aqueous reaction of water with the SiGe model cluster Si(GeH3)2(OH)-GeH3 that breaks the Si–Ge bond, 3 further explicit waters, in pure water, associative path by ωB97M-V/SMD//B3LYP-D4 (remark: this method missed its lab check; a lower path may exist; ωB97M-V's barriers for Ge and SiGe are far above those from measured etch rates) → gas-phase electronic energy component of the Gibbs free energy of activation at 25 °C 74.9 kJ mol⁻¹, implicit solvation contribution to the free energy barrier at 25 °C -22.8 kJ mol⁻¹, zero-point component ΔE_ZPE of the Gibbs activation energy at 25 °C -4.7 kJ mol⁻¹, thermal enthalpy contribution to the Gibbs free energy of activation at 25 °C -1.5 kJ mol⁻¹, entropic component of the activation free energy (−TΔS, 25 °C) 48.2 kJ mol⁻¹
H-covered Si(111) with one adatom bound to each topmost Si, etch step (*Si)SiF3 + HF(g) + H2O(g) → *SiH + H2O(g) + SiF4(g) (HF breaking the last Si-Si back bond, with H2O as the proton's relay), 1.15 nm² cell by transition-state theory on HSE06-D3(BJ)//r2SCAN+rVV10 with a ωB97M-V cluster correction (remark: r2SCAN+rVV10 missed its lab check on barriers; a lower path may exist) → common logarithm of the rate coefficient in s⁻¹ for crossing the barrier from the adsorbed state at 25 °C -16.5, common logarithm of the rate coefficient in s⁻¹ for crossing the barrier from the adsorbed state at 250 °C -4.9, common logarithm of the rate coefficient in s⁻¹ for crossing the barrier from the adsorbed state at 600 °C 1.2
amorphous In-Ga-Zn oxide (In:Ga:Zn = 3:1:2), In atom (bonded to 5 O and 1 H; to 6 O without the defect; 2.24 Å from the defect) at interstitial H (charge -1; as H on metal; nearest metals Ga at 1.6 Å, In at 2.2 Å, Zn at 3.2 Å, Zn at 3.3 Å and Zn at 3.3 Å) by HSE06 on r2SCAN geometries (remark: such values missed their lab check, which had only other elements; a learned potential made the glass; usually not the lowest form at this charge) → ¹¹⁵In C_Q -249 MHz
Hf vacancy on the Hf/Si-terminated (001) surface of C49 HfSi2, ideal cut by DFT (PBEsol) (remark: not checked against measurements; its lowest form is Si vacancy plus Si on Hf's site; this ideal face wouldn't be stable in equilibrium) → E_f,eff (300 °C, stoichiometric bulk reference) 0.82 eV
gas-phase dissociative ionization e⁻ + GeH3(NHMe) → GeH3 + NHMe⁺ (rearranged) + 2 e⁻ by ωB97M-V//ωB97X-D3(BJ) (remark: not checked against measurements) → thermochemical onset at 0 K 9.17 eV
fragmentation of a free Zr(SH) molecule into Zr⁺ + SH⁻ by inelastic electron scattering by PBE0-D3(BJ)//ωB97X-D3(BJ) (remark: not checked against measurements; a ground state's spin is unsure; an atom's spin-orbit lowering may be too small; the neutral has a lower form) → thermochemical onset at 0 K 7.99 eV
gaseous SnCl2(OtBu), name: (tert-butoxo)dichlorotin by binary-encounter-Bethe (BEB) theory on Hartree-Fock orbitals with an ωB97M-V threshold (remark: not checked against measurements) → total electron-impact ionization cross section at 70 eV 20.8 Å², total electron-impact ionization cross section at 100 eV 20.2 Å², total electron-impact ionization cross section at 200 eV 16.0 Å², total electron-impact ionization cross section at 500 eV 9.34 Å², total electron-impact ionization cross section at 1000 eV 5.64 Å²
non-crystalline Si3N4 with 4.3 surface NH2 and 4.3 surface NH per square nanometer, reaction NH2* + PhCOOH → C7H5O2* + NH3 (PhCOOH = benzoic acid), 1.16 nm² cell, gas at 10 Pa by transition-state theory on HSE06-D3(BJ)//r2SCAN+rVV10 (remark: r2SCAN+rVV10 missed its lab check on sticking probabilities; its edge-sharing tetrahedra may be unusually reactive; one patch of a glass that a learned potential made; the slab has a lower form) → Arrhenius activation energy of the surface reaction starting from the adsorbed state at 250 °C 1.00 eV, log10 of the rate constant from the adsorbed state in s⁻¹ at 250 °C 3.1, log10(k_rev/s⁻¹) at 250 °C 4.0, log10 of the reaction probability per impingement at T = 250 °C -3.7
fluorinated bixbyite In2O3(111) with 3.4 F/nm², ligand transfer F* + Sn(acac)2 → acac* + SnF(acac), which hands acac to a top In atom (originally bonded to 3 O and 3 F), 1.78 nm² cell by transition-state theory on HSE06-D3(BJ)//r2SCAN+rVV10 (remark: r2SCAN+rVV10 missed its lab check on barriers; a higher saddle may lie on the way; a lower path may exist; the barrier may be largely the molecule's release from another site; the products lie above the transition state) → log10 of the unimolecular rate constant in s⁻¹ at 150 °C, adsorbed state to transition state 1.8, log10 of the unimolecular rate constant in s⁻¹ at 250 °C, adsorbed state to transition state 3.9, log10 of the unimolecular rate constant in s⁻¹ at 350 °C, adsorbed state to transition state 5.3
bulk crystalline ScF3 (Pm-3m), etch reaction ScF3(s) + 2 HNMe2(g) → ScF(NMe2)2(g) + 2 HF(g) by ωB97M-V//r2SCAN+rVV10 (remark: only r2SCAN+rVV10 has a lab check's verdict) → overall reaction energy, normalised to the number of atoms removed 6.43 eV
RhCl(PF3)* → RhCl* + PF3* on Rh(111) precovered with 6.0 N atoms/nm², 1.01 nm² cell by harmonic transition-state theory on r2SCAN+rVV10//rev-vdW-DF2 (remark: the same calculation in rev-vdW-DF2 missed its lab check on clean surfaces' barriers; the layer rearranges into a lower form than its reference; the layer has a lower arrangement that the search missed; the slab's lower magnetic state isn't used) → log10 of the reverse reaction rate per site in s⁻¹ at unit coverages and 300 °C 1.3
hawleyite (cadmium sulfide), tantalum substitutional on cadmium by hybrid DFT (HSE06) → shortest Ta–S separation, defect charge +3 2.27 Å, tantalum displacement from the lattice site in the +3 charge state 0.03 Å, shortest Ta–S separation, defect charge +2 2.36 Å, tantalum displacement from the lattice site in the +2 charge state 0.03 Å
low quartz (silica), defect pair of a germanium substitutional on silicon and an aluminum substitutional on silicon, charge 0, spin 1/2, about C1 symmetry, nucleus: Al with 4 O at 1.69 to 1.84 Å, part of the defect, 1.84 Å from the atom with the most spin by DD-PBE0 on HSE06 geometries (remark: HSE06, which gave the structure, may spread the hole too far; the isotropic part lacks core polarization) → isotropic hyperfine parameter a for ²⁷Al -22.0 MHz, axial hyperfine coupling constant b of ²⁷Al with A∥ = a + 2b 1.18 MHz
gas-phase dissociative ionization e⁻ + InMe(NCO) → InMe⁺ + NCO + 2 e⁻ by CCSD(T)//ωB97X-D3(BJ) (remark: not checked against measurements) → thermochemical onset at 0 K 10.00 eV
neutral Li atom interacting with a neutral Re atom in vacuum, lowest electronic state found, classical scattering by the repulsive part of the potential, Li striking Re at rest, by laboratory energy by scalar-relativistic r2SCAN (remark: not checked against measurements) → nuclear stopping cross-section Sn(E) at E = 104 eV 15.0 eV Å², nuclear stopping cross-section Sn(E) at E = 311 eV 24.6 eV Å², nuclear stopping cross-section Sn(E) at E = 1037 eV 37.4 eV Å², nuclear stopping cross-section Sn(E) at E = 3112 eV 47.5 eV Å²
SiHCl3 adsorbed on Si-terminated Mo3Si(110) by rev-vdW-DF2 → ΔZPVE on adsorption -0.01 eV, net Bader charge of the adsorbate -0.04 e, work function shift on adsorption at 1 adsorbate per 1.35 nm² -0.12 eV, highest harmonic wavenumber of the adsorbate 2075 cm^-1
neutral Cr atom interacting with a neutral Bi atom in vacuum, lowest electronic state found, head-on collision, by centre-of-mass energy by scalar-relativistic MP2 (remark: not checked against measurements; lacks spin-orbit coupling, which matters here) → distance of closest approach at 1 eV 2.084 Å, distance of closest approach at 3 eV 1.951 Å, distance of closest approach at 10 eV 1.727 Å, distance of closest approach at 30 eV 1.469 Å
InGaZnO4 (amorphous, quench rate = 270 K/ps), Ga atom (bonded to 4 O at 1.81 to 1.87 Å), defect-free, quenched sample 1 by r2SCAN with semicore states (remark: such values missed their lab check; a learned potential made the glass) → ⁷¹Ga quadrupole coupling C_Q (eQV_zz/h) -9.3 MHz
TiCl4 adsorbed on the W(110)(2×1)-O surface with O in threefold hollows at 1/2 ML, coverage 0.88 per nm², reacted: split into TiCl3 (on O and W) and Cl (on W), 1 Ti-Cl bond opened by r2SCAN+rVV10 (remark: not checked against measurements; other products may be lower) → reactive adsorption energy relative to the gas-phase molecule (negative = exothermic) -2.61 eV
clean (0001) surface of ruthenium, C atom (bonded to 3 H and C; one of 3 alike) of intact adsorbed tBuCOOH, coverage 0.99 per nm² by RPBE ΔSCF on r2SCAN+rVV10 geometries (remark: its lab check passed, but had no case like this; the hole is probably overscreened in this small cell; a charge-transfer final state, so the main line may lie higher) → C 1s binding energy (referenced to the Fermi level, calibrated to one measured line) 285.63 eV
NH3 overlayer on Ti5Si3(0001) with both Si and Ti exposed, 1.44 nm² cell by RPBE//rev-vdW-DF2 (remark: not checked against measurements; its magnetic state may differ from rev-vdW-DF2's; the program warned about an electronic state) → average chemisorption or physisorption energy per adsorbate at 2.8 per nm², negative if bound -0.67 eV, average chemisorption or physisorption energy per adsorbate at 4.2 per nm², negative if bound -0.58 eV, average chemisorption or physisorption energy per adsorbate at 5.6 per nm², negative if bound -0.47 eV
SiClN(C(CH3)(NCH3))(CH3) adsorbed on Si-terminated CoSi2(111) by rev-vdW-DF2 → intra-adsorbate Si–Cl bond length 2.10 Å
BaPtSb (P-6m2) by r2SCAN + Boltzmann transport with electron-phonon scattering (remark: this method missed its lab check on Hall coefficients for a constant mean free path; without dispersion, so weakly bound layers or chains may lie too far apart; so anisotropic that a polycrystal's value can lie far from the mean) → normal Hall coefficient at 295 K (low field along a, negative for n-type conduction) 3.93 ×10⁻¹⁰ m³/C, ordinary weak-field Hall coefficient at 295 K with the field along the c axis (negative for electron-like carriers) 6.26 ×10⁻¹⁰ m³/C, ordinary ⟨RH⟩ (295 K, B → 0, orientation average) 4.71 ×10⁻¹⁰ m³/C, Hall mobility μH limited by electron-phonon scattering (T = 295 K, from orientationally averaged quantities) 11 cm²/Vs
B1 scandium phosphide by r2SCAN+rVV10//rev-vdW-DF2 (remark: not checked against measurements; counts from a magnetic state of an element, which rev-vdW-DF2 finds nonmagnetic) → formation enthalpy at 298 K including harmonic vibrational contributions, with solid Sc and black phosphorus as reference states -1.718 eV per atom